We ran ωB97M-V//ωB97X-D3(BJ) on the gas-phase ion-pair formation e⁻ + WOCl4(NCMe) → WOCl3(NCMe)⁺ + Cl⁻ + e⁻ (NCMe: acetonitrile) (remark: not checked against measurements) and found that its thermochemical threshold energy at 0 K is 6.45 eV.

When the gas-phase DEA channel Al(NCO)2 + e⁻ → Al(NCO) + NCO⁻ is calculated with CCSD(T)//ωB97X-D3(BJ) (remark: not checked against measurements), the thermochemical threshold energy at 0 K is -0.38 eV.

We ran B2GP-PLYP-D3(BJ)//ωB97X-D3(BJ) on the dissociative attachment process e + CF3SH → F + CF2SH⁻ in the gas phase (parent molecule: trifluoromethanethiol) (remark: not checked against measurements) and found that its thermochemical threshold energy at 0 K is 3.65 eV.

We ran r2SCAN-D4//ωB97X-D3(BJ) on the gas-phase ion-pair formation e⁻ + SnHMe3 → SnMe3⁺ + H⁻ + e⁻ (remark: not checked against measurements) and found that its thermochemical threshold energy at 0 K is 8.84 eV.

When the gas-phase ion-pair dissociation e⁻ + RuO2F2 → RuOF2⁺ + O⁻ + e⁻ is calculated with PBE0-D3(BJ)//ωB97X-D3(BJ) (remark: not checked against measurements; a ground state's spin is unsure), the thermochemical threshold energy at 0 K is 12.62 eV.

When the reaction WO2F(g) + e⁻ → WO2(g) + F⁻(g) is calculated with ωB97M-V//ωB97X-D3(BJ) (remark: not checked against measurements; spin-contaminated), the thermochemical threshold energy at 0 K is 2.91 eV.

We ran r2SCAN-D4//ωB97X-D3(BJ) on the gas-phase reaction e + WF2(OH) → OH⁺ + WF2 + 2e (remark: not checked against measurements; a ground state's spin is unsure) and found that its thermochemical threshold energy at 0 K is 17.73 eV.

We ran r2SCAN-D4//ωB97X-D3(BJ) on the gas-phase dissociative electron attachment e⁻ + CuCp2 → CuCp + Cp⁻ (remark: not checked against measurements) and found that its thermochemical threshold energy at 0 K is 0.76 eV.

We ran B2GP-PLYP-D3(BJ)//ωB97X-D3(BJ) on the gas-phase dissociative electron attachment e⁻ + InMe(NH2)2 → In(NH2)2⁻ + CH3 (remark: not checked against measurements) and found that its thermochemical threshold energy at 0 K is 0.85 eV.

We ran B2GP-PLYP-D3(BJ)//ωB97X-D3(BJ) on the gas-phase dissociative electron attachment e⁻ + SnMe2(OH)2 → SnMe2(OH)⁻ + OH (remark: not checked against measurements) and found that its thermochemical threshold energy at 0 K is 2.17 eV.

We ran CCSD(T)//ωB97X-D3(BJ) on the gas-phase ion-pair formation e⁻ + toluene → Ph⁺ + CH3⁻ + e⁻ (remark: not checked against measurements) and found that its thermochemical threshold energy at 0 K is 12.56 eV.

We ran ωB97M-V//ωB97X-D3(BJ) on the gas-phase dissociative ionization e⁻ + TaF5(py) → TaF5 + pyridine⁺ + 2 e⁻ (py: pyridine) (remark: not checked against measurements) and found that its thermochemical threshold energy at 0 K is 10.59 eV.

We ran B2GP-PLYP-D3(BJ)//ωB97X-D3(BJ) on the reaction V(O)H(g) + e⁻ → VO(g) + H⁻(g) (remark: not checked against measurements) and found that its thermochemical threshold energy at 0 K is 1.88 eV.

When the reaction CH3CHFCH3(g) + e⁻ → CH3CFCH3(g) + H⁻(g) (parent molecule: 2-fluoropropane) is calculated with CCSD(T)//ωB97X-D3(BJ) (remark: not checked against measurements), the thermochemical threshold energy at 0 K is 3.44 eV.

We ran PBE0-D3(BJ)//ωB97X-D3(BJ) on the gas-phase dissociative electron attachment e⁻ + FeCpCl(CO) → FeCpCl⁻ + CO (remark: not checked against measurements; a ground state's spin is unsure) and found that its thermochemical threshold energy at 0 K is -0.71 eV.

When the gas-phase dissociative ionization e⁻ + BMeBr2 → BMeBr⁺ + Br + 2 e⁻ is calculated with PBE0-D3(BJ)//ωB97X-D3(BJ) (remark: not checked against measurements), the thermochemical threshold energy at 0 K is 11.04 eV.